Hf$_{0.5}$Zr$_{0.5}$O$_2$, tetragonal, S.G. P42/nmc, cation sites 3.12% Si and 3.12% Ce, stress-free, one quasi-random Hf15Zr15SiCeO64 cell | r²SCAN (remark: the same calculation in r2SCAN+rVV10 missed its lab check; the tetragonal cell is distorted, and is tetragonal only on average) | tr(ε^S)/3 (static, relative) 39.8 | smallest principal static relative permittivity, strain-clamped 19.8 | ε$_2$^S (static, ε$_1$^S ≤ ε$_2$^S ≤ ε$_3$^S, principal values) 43.2 | maximum principal value of the clamped static dielectric tensor (constant strain) 56.5
surface reaction SiCl$_4$_ad → SiCl$_3$_ad + Cl_ad on Si-terminated TaSi$_2$(10$\bar{1}$2) in the presence of 6.5 coadsorbed Br per nm², 1.53 nm² cell | rev-vdW-DF2 (remark: the barrier may be too high, as the path starts above the reactants' lowest state; the layer rearranges into a higher form than its reference, and a lower one may exist; DFT didn't follow the whole path) | r(Si···Cl) of the scissile bond in the transition structure 2.16 Å | imaginary frequency of the transition state (magnitude, rigid slab) 85 cm^-1 | net atomic Bader charges summed over the adsorbate in the transition state -0.33 e | zero-point vibrational energy correction to the forward reaction barrier -0.02 eV
MoSi$_2$(110)/wz-Al$_{0.86}$B$_{0.14}$N(0001)/MoSi$_2$(110) stack in short circuit, 8 cation planes thick, ordered alloy with zigzag chains of the rarer cation, tetragonal MoSi2 strained to fit the film, abrupt single-domain model, at the interface that the polarization points away from | r2SCAN+rVV10 (remark: not checked against measurements; an electrode reconstructed) | film–electrode spacing, measured from the outermost cations to the first electrode plane 2.59 Å | intralayer buckling of the electrode's 1st layer 0.76 Å | Bader charge per unit area of the electrode half nearer the interface 5.08 e/nm² | average Bader charge per N atom in the film's outermost N layer -2.24 e | maximum height of the film's N atoms above its outermost cation plane 0.75 Å
amorphous In2O3, O atom (bonded to 3 In; to 4 In without the defect; 1.90 Å from the defect) at an O vacancy (charge 0; the missing O was bonded to 3 In; nearest metals In at 1.9 Å, In at 2.0 Å, In at 2.3 Å, In at 2.5 Å and In at 3.4 Å) | r²SCAN (remark: not checked against measurements; a learned potential made the glass; it may ionize in a larger cell; includes a lasting rearrangement of the glass; with the core hole its sign may differ) | ΔE$_B$(O 1s, initial state) with respect to the pristine-film O average 0.06 eV | O 1s binding energy shift in the initial-state approximation, relative to the same atom without the defect 0.31 eV